Simulation summary

| crystal | space group | theory | L* | CIELAB a* | yellowness (b*) | CIELAB chroma C* |
|---|---|---|---|---|---|---|
| CuMnSb2 | Amm2 | r2SCAN | 83 | 3 | 5 | 5 |
| Pt2LaSb2 | P21/m | r2SCAN | 75 | -1 | 1 | 1 |